crystal; symmetry; system; functional; remark; result
OH⁻-induced Ge–Ge cleavage of GeH(OH)2-GeH3 in water (cluster model for Ge); -; 3 extra explicit H2O, [etchant] = 1 M, associative pathway; ωB97M-V/SMD//B3LYP-D4; this method missed its lab check; product-complex free energy at 25 °C, referenced to the free reactants -2.7 kJ/mol
gaseous BrF3; -; name: bromine trifluoride; ωB97X-D3(BJ); -; zero-point vibrational energy (ZPVE) 0.174 eV
gas-phase reaction Fe(triaz)3 → Fe(triaz)2 + triaz; -; triaz: 1,3-diisopropyltriazenido; r2SCAN-D4//PBE0-D3(BJ); "not checked against measurements; the functionals disagree widely; a ground state's spin is unsure"; reaction enthalpy for bond cleavage at 298 K 229.1 kJ/mol
CH2-bridged OSG (SiCOH) with CH2 at 25% of the bridging sites (modeled as Si32C16O48H32); -; one H2 molecule, at the bottleneck of one simulation cell, within a ring of 7 Si and 7 O, centered 2.48 Å from the nearest atom of the unperturbed glass, shortest contact H···O 2.25 Å; PBE0-D3(BJ) on r2SCAN+rVV10 geometries; "not checked against measurements; the glass is a bond-switching model"; "bottleneck energy of the easiest permeation path through the glass, relative to the permeant in vacuum 0.09 eV; diffusion activation energy ED (maximum along the most favourable pathway through the glass, measured from the most stable site) 0.23 eV"
freestanding 1T-HfS2 monolayer with one Ti adatom; -; -; r2SCAN+rVV10; not checked against measurements; binding energy of the free neutral atom to the sheet (positive if bound) 4.19 eV
CdCl + Cl channel of gas-phase CdCl2 dissociation; -; -; CCSD(T)//ωB97X-D3(BJ); not checked against measurements; dissociation energy at 0 K 3.87 eV
monoclinic HfO2; P21/c, no. 14; Co dopant on a Hf site (Co_{Hf}), charge 0, spin 5/2, about C1 symmetry, nucleus: O with 1 Co at 2.06 Å and 3 Hf at 2.12 to 2.22 Å, 2.06 Å from the atom with the most spin; HSE06; a lower, rearranged state exists; p contribution to the site's PAW-sphere spin magnetisation 0.072 electrons
monoclinic ZrO2; P21/c, no. 14; H–vacancy defect pair (H_{i}–Va_{Zr}), charge -3, atom: O with 1 H at 0.99 Å and 2 Zr at 2.09 to 2.18 Å, 1.0 Å from the defect; PBEsol ΔSCF on r2SCAN geometries; such values missed their lab check; "O 1s core-level shift relative to the same site in the perfect crystal 0.51 eV; ΔEB(O 1s) relative to the perfect-crystal O site average 0.28 eV"